Simulation summary

Crystal, Symmetry, Theory, Remark, Result
MnSc14HfO24, "P-1, No. 2", r²SCAN, -, shear modulus 83 GPa; Young's modulus 215 GPa
Pt5Ge(02-21) slab, "P-3m1, No. 164", r2SCAN+rVV10, -, work function 5.49 eV
MgS2O3, "Pnma, No. 62", r²SCAN, -, volume 14.3 Å³/atom
LiZn2InTe4, "P2221, No. 17", r2SCAN+rVV10, -, bulk modulus 40 GPa
UZr2C3, Fddd, r²SCAN, -, magnetic moment 0.00 μB/atom
L12 VRh3, -, r²SCAN, -, calculated band gap 0.00 eV
Ca2ZrO4, Pbam, r²SCAN, -, electronic permittivity by r2SCAN 3.83
Ba3CaSn2RuO10(001) slab, "P-1, No. 2", r²SCAN, "on (001), O next to Ba and Ca, H to Ba and O", barrier to splitting adsorbed H2O in r2SCAN 0.12 eV